DFT results

## Ta₅Mo (space group No. 12)
r2SCAN results
ε_2^inter(3 eV): 18
ε_2^inter(5 eV): 16